Q: What does HSE03 give for Ca1 Co2 O12 Si4 (space group C2, No. 5)?
A: The theoretical VBM–CBM gap is 2.46 eV.

Task: estimate the HSE03 result for SnPbSTe (space group R3m).
Answer: theoretical VBM–CBM gap 0.59 eV